First-principles data

When Zr$_{4}$C$_{2}$TeSe in P-6m2, No. 187 is calculated with MACE-MPA-0 (machine-learned potential), the Voigt–Reuss–Hill shear modulus is 86.63 GPa, the Young's modulus E in the Hill approximation is 218.0 GPa, the second-order elastic constant C$_{11}$ is 253.2 GPa, the second-order elastic constant C$_{12}$ is 83.85 GPa, the second-order elastic constant C$_{13}$ is 105.0 GPa and the second-order elastic constant C$_{33}$ is 260.5 GPa.
We ran rVV10 on BiSbSTe$_{2}$ in Cm, No. 8 (under uniaxial strain of +2% in the [010] direction) and found that its strain energy is 2.043 meV/atom and its uniaxial tensile stress (negative in compression) is 1.017 GPa.
We ran MACE-MPA-0 (machine-learned potential) on SbInSe3 in R3c and found that its second-order elastic constant C$_{11}$ is 33.92 GPa, its second-order elastic constant C$_{12}$ is 29.28 GPa, its second-order elastic constant C$_{13}$ is 14.29 GPa, its second-order elastic constant C$_{33}$ is 40.43 GPa and its second-order elastic constant C$_{44}$ is 3.18 GPa.
When NbTiP$_{2}$ in P-3m1, No. 164 is calculated with PBEsol+SOC, the mean atomic volume is 15.4 Å^3/atom.
When MgSc4Zr in P4/mmm is calculated with hybrid DFT (HSE06), the mean atomic volume is 24.2 Å^3/atom.
When In$_{2}$GaZnAu$_{4}$Ba$_{2}$ in C222, No. 21 is calculated with DFT-PBEsol, the N(E) within ~0.4 eV of E$_{F}$ is 0.546 states/eV per atom, the maximum phonon frequency at Γ (simulation cell) is 157.3 cm⁻¹ and the ΔE$_{mix}$ vs. I-4m2 BaAu$_{2}$ZnIn and I-4m2 BaAu$_{2}$GaIn is 1.770 meV/atom.
When CdHgS$_{2}$ in P3m1, No. 156 (same cell size and shape as HgZnS$_{2}$) is calculated with hybrid DFT (HSE06), the computed lowest direct band-gap energy E$_{dir}$ is 1.461 eV.
When Au$_{3}$Nb in P6$_{3}$/mmc, No. 194 is calculated with PBEsol+DMFT, the largest persistent d-electron local moment in the paramagnet is 0.490 Bohr magnetons, the max. instantaneous d moment is 1.872 Bohr magnetons and the quasiparticle mass enhancement 1/Z is 1.283.
We ran PBEsol+U on Zr$_{3}$GeO$_{8}$ in Pmmm, No. 47 and found that its mean high-frequency relative permittivity is 5.192 and its n$_{avg}$ (long-wavelength limit, mean over directions) is 2.279.
We ran HISS on AuRh in P-6m2 and found that its minimum optical phonon frequency ω$_{min}$ at the Γ point (imaginary modes negative) is 75.27 cm⁻¹.
When CaMgAg4Se8 in I-4 is calculated with DFT-PBEsol (remark: doubtful: the cell and its end members may not have kept one structure), the ΔE$_{mix}$ vs. I41/a CaAg$_{2}$Se$_{4}$ and I41/a MgAg$_{2}$Se$_{4}$ is 1.433 meV/atom.
We ran DFT-PBEsol on CuRuZr$_{4}$ in Cmmm, No. 65 (-0.5% biaxial strain parallel to (100)) and found that its mean atomic volume is 18.5 Å^3/atom.